First-principles data

formula & space group & functional & result \\
\hline
FeSeO₄·H₂O & C2/c & r2SCAN+U & field gradient Vzz (Se) -3.50 ×10²¹ V/m²; field gradient's asymmetry (Se) 0.86 \\
C₄H₈Cl₂NpO₃ & C2/c & r2SCAN+rVV10 & field gradient Vzz (Cl) -7.24 ×10²¹ V/m²; field gradient's asymmetry (Cl) 0.58; quadrupole coupling size (Cl) 14.3 MHz; highest NQR line (Cl) 7.54 MHz \\
Cs2KNp2O7 & P-1 & r2SCAN+U & field gradient Vzz (K) -0.42 ×10²¹ V/m²; field gradient's asymmetry (K) 0.07; quadrupole coupling size (K) 0.617 MHz; highest NQR line (K) 0.309 MHz \\
Sc₆SiSe₂S₃ & C2/m & r²SCAN & field gradient Vzz (Si) -0.28 ×10²¹ V/m²; field gradient's asymmetry (Si) 0.89; field gradient Vzz (Se) 1.20 ×10²¹ V/m²; field gradient's asymmetry (Se) 0.26 \\
Cs₂InNpBr₆ & Pmmn & r2SCAN+U & field gradient Vzz (Cs) -2.30 ×10²¹ V/m²; field gradient's asymmetry (Cs) 0.84; quadrupole coupling size (Cs) 0.191 MHz; highest NQR line (Cs) 0.038 MHz; field gradient Vzz (In) 1.50 ×10²¹ V/m²; field gradient's asymmetry (In) 0.68 \\
PbTi(PO₄)₂ & C2/c & r²SCAN & field gradient Vzz (P) -2.30 ×10²¹ V/m²; field gradient's asymmetry (P) 0.29 \\
MnGe13Si17P & Pm & r²SCAN & field gradient Vzz (Mn) 9.64 ×10²¹ V/m²; field gradient's asymmetry (Mn) 0.23; quadrupole coupling size (Mn) 76.9 MHz; highest NQR line (Mn) 22.8 MHz; field gradient Vzz (P) -6.90 ×10²¹ V/m²; field gradient's asymmetry (P) 0.99 \\
C8H24Cl4N2Pb & Cmc21 & r2SCAN+rVV10 & field gradient Vzz (N) 1.59 ×10²¹ V/m²; field gradient's asymmetry (N) 0.42; quadrupole coupling size (N) 0.785 MHz; highest NQR line (N) 0.672 MHz; field gradient Vzz (Pb) -3.82 ×10²¹ V/m²; field gradient's asymmetry (Pb) 0.35 \\